First-principles data

r²SCAN ΔSCF on r²SCAN+rVV10 geometries run on fluorinated (001)-oriented m-HfO2 slab with 7.6 bridge-bonded F atoms per nm², surface Hf atom (bonded to 4 O and 2 F, and to O of the adsorbate; 1.1 Å below the adsorbate-free surface's top heavy atom) beside intact adsorbed CO2, θ = 0.95 nm⁻² (remark: its lab check passed, but had no case like this; one of several forms of this termination; the surface is metastable, as it has a lower form; less sure for a transition metal in a compound) finished: core-level Hf 4f7/2 binding-energy shift (relative to the substrate's own line) = 0.23 eV, initial-state part of the Hf 4f7/2 shift (relative to the substrate's own line) = -0.08 eV, final-state (screening) part of the Hf 4f7/2 shift (relative to the substrate's own line) = 0.31 eV